Computed values

1. ordered Mg0.5Cd0.5HfBi (Cmcm): WC (remark: doubtful: it includes the strain energy of another functional's geometry) enthalpy of mixing ΔH_mix from the I4/mmm end members MgHfBi and CdHfBi 2.809 meV/atom